{"compound": "Pd on Se's site in free-standing monolayer 2H-MoSe2", "method": "r2SCAN+rVV10", "lowest-energy charge state for a mid-gap Fermi level [e]": 0.00}
{"compound": "N on Se's site in free-standing monolayer InSe", "method": "rev-vdW-DF2", "lowest-energy charge state for a mid-gap Fermi level [e]": 0.00}
{"compound": "(OH)_Se substitutional defect in an isolated GaSe monolayer", "method": "dielectric-dependent range-separated hybrid r2SCAN", "lowest-energy charge state for a mid-gap Fermi level [e]": 1, "highest stable charge state [e]": 1, "lower limit of the stable charge-state range [e]": -1}
{"compound": "Zn on B's site in free-standing monolayer h-BN", "method": "rev-vdW-DF2", "lowest-energy charge state for a mid-gap Fermi level [e]": -1}
{"compound": "substitutional Sn on the S site in freestanding 2H-WS2 monolayer", "method": "rev-vdW-DF2", "lowest-energy charge state for a mid-gap Fermi level [e]": 0.00}
{"compound": "V_Sn in free-standing single-layer SnSe, puckered structure", "method": "DFT-HSE06", "lowest-energy charge state for a mid-gap Fermi level [e]": -2, "highest stable charge state [e]": 0.00, "lower limit of the stable charge-state range [e]": -2}
{"compound": "isolated C adatom on an unsupported 1T-SnS2 monolayer", "method": "dielectric-dependent range-separated hybrid r2SCAN", "remark": "a further charge may be stable", "lowest-energy charge state for a mid-gap Fermi level [e]": 1, "highest stable charge state [e]": 2, "lower limit of the stable charge-state range [e]": -1}
{"compound": "substitutional Ag on the Mo site in freestanding 2H-MoS2 monolayer", "method": "DFT-HSE06", "lowest-energy charge state for a mid-gap Fermi level [e]": 0.00, "highest stable charge state [e]": 1, "lower limit of the stable charge-state range [e]": -1}